Computed values

1. W at the (11-21)[1-100] symmetric tilt grain boundary in hcp Ru, substituting for Ru, 4.77 solute atoms per nm²: r2SCAN minimum W-Ru distance 2.53 Å, Bader-analysis charge state of the tungsten solute (negative = electrons gained) 0.90 e, GB expansion along the plane normal, referenced to the clean GB 0.04 Å